According to r²SCAN+U, MnO in Pa-3 has a largest atomic moment of 3.95 μB, a magnetisation of 0.00 T and a lead of parallel spins over the best other order of -199 meV per magnetic atom. When MnO (Fm-3m) is measured, the ordered moment is 4.79 μB (for Mn).
At the r²SCAN+U level, CuVO3 in Im-3 shows a largest atomic moment of 0.71 μB, a magnetisation of 0.00 T and a size of the spin polarisation at Fermi level of 100 %.
According to DFT-PBEsol, Nb2MnBe2Al in Cmcm has a largest atomic moment of 1.06 μB, a magnetisation of 0.00 T, a size of the spin polarisation at Fermi level of 0.00 % and a lead of parallel spins over the best other order of -9 meV per magnetic atom.
According to r²SCAN+rVV10, Ti2VTeSe4 in P-1 has a largest atomic moment of 1.96 μB, a magnetisation of 0.00 T, a size of the spin polarisation at Fermi level of 0.00 % and a lead of parallel spins over the best other order of -58 meV per magnetic atom.
At the r²SCAN+U level, NiFeHfO5 in P21/c shows a largest atomic moment of 3.92 μB and a lead of parallel spins over the best other order of -50 meV per magnetic atom.
At the DFT-r2SCAN level, LiSc2Cr3O6(CO3)2 in R-3 (remark: the magnetic order is undecided) shows a largest atomic moment of 2.34 μB, a magnetisation of 0.17 T and a lead of parallel spins over the best other order of -93.2 meV per magnetic atom.
At the DFT-r2SCAN level, MnCo2Sn3 in Cmmm shows a largest atomic moment of 3.32 μB, a magnetisation of 0.00 T, a size of the spin polarisation at Fermi level of 0.00 % and a lead of parallel spins over the best other order of -10 meV per magnetic atom.
According to DFT-r2SCAN, BaMoS3 in P321 has a largest atomic moment of 0.51 μB and a magnetisation of 0.00 T.